optB88-vdW//rev-vdW-DF2 gives CH3O on EtCp-precovered Ru(0001) (1.9 EtCp/nm²) (supercell area of 1.59 nm²) (remark: the same calculation in rev-vdW-DF2 missed its lab check on clean surfaces; the clean surface's cell may differ in width) an adsorption energy difference from the bare surface (positive if weaker) of 0.13 eV.